Calculated properties

1. alpha-quartz SiO2 in P3221, C on Si's site, in its lowest form at each charge: DFT-HSE06 (remark: not checked against measurements) charge-state transition level (+/0) referenced to the VBM 0.96 eV, pressure coefficient of the energy separation from the VBM up to the (+1/0) level -126 meV/GPa, pressure coefficient of EC − ε(+1/0) 231 meV/GPa
2. β-silicon nitride in No. 176, Zr_Si: r²SCAN with HSE06 band edges (remark: less sure for a partly filled d or f shell; a charge may not be stable; an unsure finite-size correction; the carriers may be the host's own; the host's gap may be too narrow) charge-state transition level (2−/4−) referenced to the VBM 5.64 eV, charge-state transition level (2−/4−) under the CBM 0.13 eV
3. HfZrO4 (HZO) in No. 7, Va_O-Ga_Hf, atomically ordered alloy, global-minimum geometry for each charge state q: DFT-HSE06 (remark: its two charges lie on unlike sites or axes; not checked against measurements) charge-state transition level (+/−) referenced to the VBM 3.75 eV, pressure coefficient of the energy separation from the VBM up to the (+1/-1) level 14 meV/GPa, pressure coefficient of EC − ε(+1/-1) -3 meV/GPa
4. substitutional C on the O site in freestanding BiOCl monolayer: dielectric-dependent range-separated hybrid r²SCAN (remark: one charge is never the lowest in HSE06 (negative U); such values missed their lab check) acceptor ionization energy (0/−) 2.41 eV, charge-state transition level (0/−) under the CBM 2.52 eV, vacuum-aligned ε(0/-1) -6.40 eV, charge-state transition level (−/2−) referenced to the VBM 2.41 eV, charge-state transition level (−/2−) under the CBM 2.52 eV, vacuum-aligned ε(-1/-2) -6.40 eV
5. O interstitial defect in a low-density amorphous InGaZnO4 network (5.24 g cm⁻³), site with a peroxide configuration at q = 0, O–Ga = 1.93 Å and O–In = 2.28 Å on one O, O–Zn = 1.96 Å and O–In = 2.22 Å on the other: DFT-r2SCAN (remark: a learned potential made the glass; not checked against measurements, and a related check on crystals missed; one site in one model) charge-state transition level (0/2−) referenced to the VBM 0.57 eV
6. orthorhombic strontium bismuth tantalate in No. 36, Sn_Bi: DFT-HSE06 (remark: the host's gap is unsure; not checked against measurements) charge-state transition level (+/−) referenced to the VBM 2.50 eV, charge-state transition level (+/−) under the CBM 1.29 eV
7. Al7ScN8 in No. 8, Mo_Sc, alloy with ordered site occupancies: G0W0 from r²SCAN + r²SCAN relaxation energies (remark: less sure for a partly filled d or f shell; an unsure finite-size correction; the host's gap may be too narrow; not converged with the cell's size; not checked against measurements) charge-state transition level (3+/2+) referenced to the VBM 1.57 eV
8. c-boron arsenide, Va_As, lowest-energy structure taken separately for each charge: DFT-r2SCAN (remark: the same atoms are lower as another defect; not checked against measurements) charge-state transition level (+/0) referenced to the VBM 0.50 eV, pressure coefficient of the energy separation from the VBM up to the (+1/0) level -5 meV/GPa, pressure coefficient of EC − ε(+1/0) -2 meV/GPa
9. alpha-aluminum oxide in No. 167, N_O, lowest-energy structure taken separately for each charge: DFT-r2SCAN (remark: the spin is unsure; not checked against measurements) charge-state transition level (+/0) referenced to the VBM 0.32 eV, pressure coefficient of the energy separation from the VBM up to the (+1/0) level -10 meV/GPa, pressure coefficient of EC − ε(+1/0) 59 meV/GPa
10. baddeleyite-type hafnia, W_i: DFT-HSE06 (remark: a lower state may be missing; spin-orbit coupling matters here, and is left out; less sure for a partly filled d or f shell; the host's gap may be too narrow; this method missed its lab check) charge-state transition level (5+/4+) referenced to the VBM 1.87 eV, charge-state transition level (5+/4+) under the CBM 3.81 eV, charge-state transition level (4+/3+) referenced to the VBM 2.30 eV, charge-state transition level (4+/3+) under the CBM 3.38 eV, charge-state transition level (3+/2+) referenced to the VBM 3.14 eV, charge-state transition level (3+/2+) under the CBM 2.54 eV
11. Si (silicon), Nb_Si, overall spin moment 0 μB when the defect charge is +1, 1 μB when it is 0: HISS (remark: this method missed its lab check) charge-state transition level (+/0) referenced to the VBM 0.31 eV, donor ionization energy (+/0) 1.11 eV; vs lab value: Si (Fd-3m): defect level below the conduction band = 0.62 eV (for Nb, donor, Nb implanted, junction space-charge techniques)
12. substitutional P on the S site in freestanding 2H-MoS2 monolayer: DFT-HSE06 (remark: the carrier is lower when delocalised; such values missed their lab check) charge-state transition level (+/0) referenced to the VBM -0.38 eV, donor ionization energy (+/0) 2.61 eV, vacuum-aligned ε(+1/0) -6.76 eV
13. fluorite calcium fluoride, B_F: r²SCAN with HSE06 band edges (remark: a charge may not be stable; an unsure finite-size correction; the host's gap may be too narrow) charge-state transition level (2−/4−) referenced to the VBM 9.30 eV, charge-state transition level (2−/4−) under the CBM 0.14 eV
14. a vacancy of Zr in free-standing monolayer 1T-ZrS2: r²SCAN+rVV10 (remark: such values missed their lab check) charge-state transition level (2+/0) referenced to the VBM 0.11 eV, charge-state transition level (2+/0) under the CBM 1.43 eV, vacuum-aligned ε(+2/0) -6.69 eV, charge-state transition level (0/2−) referenced to the VBM 1.25 eV, charge-state transition level (0/2−) under the CBM 0.29 eV, vacuum-aligned ε(0/-2) -5.55 eV
15. cubic STO, Ru_Sr: r²SCAN with HSE06 band edges (remark: less sure for a partly filled d or f shell; the host's gap is unsure) charge-state transition level (2+/+) referenced to the VBM 1.82 eV, charge-state transition level (2+/+) under the CBM 1.51 eV, charge-state transition level (+/0) referenced to the VBM 2.27 eV, donor ionization energy (+/0) 1.06 eV
16. GaN (gallium nitride), Va_N-Ge_Ga, lowest-energy structure taken separately for each charge: DFT-HSE06 (remark: not checked against measurements) charge-state transition level (+/0) referenced to the VBM 2.49 eV, pressure coefficient of the energy separation from the VBM up to the (+1/0) level -2 meV/GPa, pressure coefficient of EC − ε(+1/0) 40 meV/GPa
17. C on Se's site beside a vacancy of Se across the layer in free-standing monolayer 2H-WSe2: r²SCAN+rVV10 (remark: such values missed their lab check) charge-state transition level (+/0) referenced to the VBM -0.28 eV, donor ionization energy (+/0) 1.98 eV, vacuum-aligned ε(+1/0) -5.63 eV, acceptor ionization energy (0/−) 1.47 eV, charge-state transition level (0/−) under the CBM 0.24 eV, vacuum-aligned ε(0/-1) -3.88 eV
18. Ge (germanium), Mn_Ge, overall spin moment 4 μB when the defect charge is -1, 5 μB when it is -2: DD-r²SCAN charge-state transition level (−/2−) referenced to the VBM 0.41 eV, charge-state transition level (−/2−) under the CBM 0.29 eV; vs lab value: Ge (Fd-3m): defect level above the valence band = 0.16 eV (for Mn, first level of double acceptor), defect level below the conduction band = 0.37 eV (for Mn, double acceptor, second level (-/2-))
19. cubic yttria in No. 206, Pd_i: G0W0 from r²SCAN + r²SCAN relaxation energies (remark: a lower state may be missing; less sure for a partly filled d or f shell; the host's gap may be too narrow; not converged with the cell's size; not checked against measurements) charge-state transition level (+/0) referenced to the VBM 3.05 eV, charge-state transition level (0/2−) referenced to the VBM 5.14 eV
20. alpha-quartz germania, Y_Ge: DFT-HSE06 (remark: the host's gap may be too narrow; not checked against measurements) charge-state transition level (+/−) referenced to the VBM 1.99 eV, charge-state transition level (+/−) under the CBM 3.87 eV
21. hexagonal La2O3 in P-3m1, vacancy of O, on the O site with 4 La neighbours at a mean 2.39 Å, net spin 0 μB at charge +2 and 1 μB at charge +1, in a metastable form at charge +1: DD-r²SCAN charge-state transition level (2+/+) referenced to the VBM 4.17 eV, charge-state transition level (2+/+) under the CBM 1.86 eV
22. AlN (aluminum nitride), Ge_N, overall spin moment 1 μB when the defect charge is +4, 2 μB when it is +3: DFT-HSE06 (remark: one charge is never the lowest (negative U); an unsure charge correction) charge-state transition level (4+/3+) referenced to the VBM 0.74 eV, charge-state transition level (4+/3+) under the CBM 4.86 eV
23. rhombohedral LAO, Va_O-Va_La, lowest-energy structure taken separately for each charge: HSEsol (remark: not checked against measurements) acceptor ionization energy (0/−) 0.46 eV
24. an extra In atom in amorphous Si4O5N2, mean over cells' lowest sites: DFT-r2SCAN (remark: not checked against measurements; a learned potential made the glass; inside a band) charge-state transition level (3+/2+) referenced to the VBM -0.66 eV
25. monoclinic zirconium dioxide in No. 14, Va_O-Cl_O, lowest-energy structure taken separately for each charge: DFT-r2SCAN (remark: its two charges lie on unlike sites or axes; not checked against measurements) charge-state transition level (3+/2+) referenced to the VBM 3.00 eV, pressure coefficient of the energy separation from the VBM up to the (+3/+2) level -45 meV/GPa, pressure coefficient of EC − ε(+3/+2) 46 meV/GPa
26. In_Sn in free-standing puckered monolayer SnSe: dielectric-dependent range-separated hybrid r²SCAN (remark: such values missed their lab check) charge-state transition level (+/−) referenced to the VBM 0.91 eV, charge-state transition level (+/−) under the CBM 1.28 eV, vacuum-aligned ε(+1/-1) -4.17 eV
27. Cu dissolved interstitially in amorphous silicon nitride SiN:H with 20% H, lowest-energy site per supercell, averaged over supercells: DFT-r2SCAN (remark: not checked against measurements; the glass is a bond-switching model; the guest binds to a flaw of the glass in some cells) charge-state transition level (+/−) referenced to the VBM 2.20 eV
28. BN in F-43m, interstitial C: G0W0 from r²SCAN + r²SCAN relaxation energies (remark: a lower state may be missing; a charge may not be stable; the host's gap may be too narrow; not converged with the cell's size; not checked against measurements) charge-state transition level (−/2−) referenced to the VBM 6.06 eV
29. V in place of Mo in free-standing 2H-MoSe2 (monolayer): DFT-HSE06 (remark: such values missed their lab check) charge-state transition level (+/0) referenced to the VBM -0.09 eV, donor ionization energy (+/0) 2.07 eV, vacuum-aligned ε(+1/0) -5.82 eV, acceptor ionization energy (0/−) 0.67 eV, charge-state transition level (0/−) under the CBM 1.31 eV, vacuum-aligned ε(0/-1) -5.05 eV
30. ferroelectric lithium tantalate, Hf_Ta: DFT-HSE06 (remark: spin-orbit coupling matters here, and is left out; less sure for a partly filled d or f shell; the host's gap is unsure) charge-state transition level (3+/−) referenced to the VBM 1.09 eV, charge-state transition level (3+/−) under the CBM 4.40 eV
31. an extra Ru atom in amorphous TiO2, mean over cells' lowest sites: PBEsol on r²SCAN geometries (remark: not checked against measurements; a learned potential made the glass) charge-state transition level (4+/3+) referenced to the VBM 1.37 eV, charge-state transition level (3+/2+) referenced to the VBM 1.57 eV
32. adatom of H on free-standing monolayer WS2 (2H) under 4% biaxial tension: DFT-HSE06 (remark: depends on the cell's size; the carrier is lower when delocalised; the same atoms are lower as another defect; such values missed their lab check) acceptor ionization energy (0/−) 1.84 eV, charge-state transition level (0/−) under the CBM -0.46 eV, vacuum-aligned ε(0/-1) -4.04 eV